{"formula": "Sc-Ru-Ni compound Sc2Ru3Ni", "sg": "R-3m", "xc": "optB88-vdW", "remark": "doubtful: it includes the strain energy of another functional's geometry", "formation enthalpy [eV/atom]": -0.45}
{"formula": "MoGaOCl4", "sg": "C2", "xc": "DFT-HSE06", "net spin moment [μ_B/atom]": 0.14}
{"formula": "cesium zinc bismuth fluoride CsZnBiF6", "sg": "P312", "case": "-1% biaxial strain parallel to (10-10)", "xc": "DFT-r2SCAN", "remark": "without LO-TO splitting", "highest optical phonon frequency at Γ [cm^-1]": 437}
{"formula": "ordered CaS0.25Se0.75", "sg": "P4/mmm", "xc": "DFT-PBEsol", "computed VBM–CBM gap [eV]": 1.90}